bulk HfF4 (space group C2/c), etch reaction HfF4(s) + 3 Hacac(g) → HfF(acac)3(g) + 3 HF(g); rev-vdW-DF2//r2SCAN+rVV10 (remark: only r2SCAN+rVV10 has a lab check's verdict); ΔE_rxn per atom removed (overall reaction): 1.99 eV
α-Al2O3 (0001), clean surface, reaction Al* + 3 HCl(g) + CO(g) → Al vacancy holding 3 H + AlCl3(CO)(g) at a top Al atom (originally bonded to 3 O), 1.37 nm² slab cell; r2SCAN+rVV10 (remark: not checked against measurements); ΔE_rxn per atom removed (overall reaction): -2.00 eV
amorphous-state AlOF, reaction Al* + 3 F* + 2 Hacac(g) → Al vacancy + AlF(acac)2(g) + 2 HF(g) at a top Al atom (originally bonded to 4 F and 2 O), 1.39 nm² supercell with the surface rebuilt; HSE06-D3(BJ)//r2SCAN+rVV10 (remark: r2SCAN+rVV10 missed its lab check on which materials etch; one site of one small amorphous model); ΔE_rxn per atom removed (overall reaction): 4.18 eV
F-terminated bixbyite In2O3(111) (3.4 F nm⁻²), reaction In* + 3 F* + 3 Zn(C2H5)2(g) → In vacancy + In(C2H5)3(g) + 3 ZnF(C2H5)(g) at a top In atom (originally bonded to 3 O and 3 F), 1.78 nm² slab cell; rev-vdW-DF2//r2SCAN+rVV10 (remark: r2SCAN+rVV10 missed its lab check on which materials etch); ΔE_rxn per atom removed (overall reaction): 4.46 eV
fluorinated monoclinic ZrO2(-111), with 18.0 F per nm², reaction Zr* + 4 F* + H(Me2amd)(g) → Zr vacancy + ZrF3(Me2amd)(g) + HF(g) (Me2amd = N,N'-dimethylacetamidinate) at a top Zr atom (originally bonded to already come out onto the surface, 6.4 Å from its site, and has 6 F), in a rebuilt form of the surface, 1.33 nm² cell; HSE06-D3(BJ)//r2SCAN+rVV10 (remark: r2SCAN+rVV10 missed its lab check on which materials etch; the surface has many rebuilt forms, and lower ones may exist; the surface is metastable, as it has a lower form); ΔE_rxn per atom removed (overall reaction): 2.69 eV
F-terminated m-HfO2(-111) (18.3 F nm⁻²), reaction Hf* + 4 F* + Si(CH3)3(OCH3)(g) → Hf vacancy + HfF3(OCH3)(g) + SiF(CH3)3(g) at a top Hf atom (originally bonded to already come out onto the surface, 6.3 Å from its site, and has 6 F), 1.31 nm² supercell with the surface rebuilt; rev-vdW-DF2//r2SCAN+rVV10 (remark: r2SCAN+rVV10 missed its lab check on which materials etch; the surface has many rebuilt forms, and lower ones may exist; the surface is metastable, as it has a lower form); ΔE_rxn per atom removed (overall reaction): 2.08 eV
amorphous HfF4, reaction Hf* + 4 F* + 2 HI(g) → Hf vacancy + HfF2I2(g) + 2 HF(g) at a top Hf atom (originally bonded to 6 F), 1.39 nm² cell; ωB97M-V//r2SCAN+rVV10 (remark: r2SCAN+rVV10 missed its lab check on which materials etch; one site of one small amorphous model); ΔE_rxn per atom removed (overall reaction): 3.71 eV
α-AlF3(01-12) at its fivefold site, reaction Al* + 3 F* + 3 CH4(g) → Al vacancy + Al(CH3)3(g) + 3 HF(g) at a top Al atom (originally bonded to 5 F), 1.92 nm² cell; HSE06-D3(BJ)//r2SCAN+rVV10 (remark: r2SCAN+rVV10 missed its lab check on which materials etch); ΔE_rxn per atom removed (overall reaction): 10.81 eV
SnF4 surface with (001) orientation, reaction Sn* + 4 F* + Sn(acac)2(g) → Sn vacancy + SnF3(acac)(g) + SnF(acac)(g) at a top Sn atom (originally bonded to 6 F), 1.65 nm² slab cell; rev-vdW-DF2//r2SCAN+rVV10 (remark: r2SCAN+rVV10 missed its lab check on which materials etch); ΔE_rxn per atom removed (overall reaction): 2.65 eV
ZnF2(110), reaction Zn* + 2 F* + 2 HI(g) → Zn vacancy + ZnI2(g) + 2 HF(g) at a top Zn atom (originally bonded to 5 F), 1.65 nm² cell; RPBE//r2SCAN+rVV10 (remark: r2SCAN+rVV10 missed its lab check on which materials etch); ΔE_rxn per atom removed (overall reaction): 0.09 eV
MgCl2(10-14), reaction Mg* + 2 Cl* + iPrOH(g) → Mg vacancy + MgCl(OiPr)(g) + HCl(g) at a top Mg atom (originally bonded to 5 Cl), 1.56 nm² cell; ωB97M-V//r2SCAN+rVV10 (remark: r2SCAN+rVV10 missed its lab check on which materials etch); ΔE_rxn per atom removed (overall reaction): 4.23 eV
fluorinated β-Ga2O3(010) with 11.6×10¹⁴ F/cm², reaction Ga* + 3 F* + 3 CH3OH(g) → Ga vacancy + Ga(OCH3)3(g) + 3 HF(g) at a top Ga atom (originally bonded to 3 F and 2 O), 1.37 nm² slab cell; rev-vdW-DF2//r2SCAN+rVV10 (remark: r2SCAN+rVV10 missed its lab check on which materials etch; the surface is metastable, as it has a lower form); ΔE_rxn per atom removed (overall reaction): 4.71 eV
fluorinated wurtzite ZnO(10-10), with 11.9 F per nm², reaction Zn* + 2 F* + 2 Si(CH3)3(OCH3)(g) → Zn vacancy + Zn(OCH3)2(g) + 2 SiF(CH3)3(g) at a top Zn atom (originally bonded to 4 F and 1 O), 1.34 nm² cell; r2SCAN+rVV10 (remark: this method missed its lab check on which materials etch; the surface is metastable, as it has a lower form); ΔE_rxn per atom removed (overall reaction): 2.44 eV
GaF3(01-12) at its fivefold site, reaction Ga* + 3 F* + 3 Si(CH3)3(OCH3)(g) → Ga vacancy + Ga(OCH3)3(g) + 3 SiF(CH3)3(g) at a top Ga atom (originally bonded to 5 F), 2.01 nm² cell; rev-vdW-DF2//r2SCAN+rVV10 (remark: r2SCAN+rVV10 missed its lab check on which materials etch); ΔE_rxn per atom removed (overall reaction): 2.96 eV
periodic bulk crystal of NiCl2 (space group R-3m), etch reaction NiCl2(s) + NMe3(g) → NiCl2(NMe3)(g); rev-vdW-DF2//r2SCAN+rVV10 (remark: only r2SCAN+rVV10 has a lab check's verdict); ΔE_rxn per atom removed (overall reaction): 0.85 eV
LaCl3(10-10), reaction La* + 3 Cl* + TMEDA(g) → La vacancy + LaCl3(TMEDA)(g) (TMEDA = tetramethylethylenediamine) at a top La atom (originally bonded to 8 Cl), 1.96 nm² cell; RPBE//r2SCAN+rVV10 (remark: not checked against measurements); ΔE_rxn per atom removed (overall reaction): 0.87 eV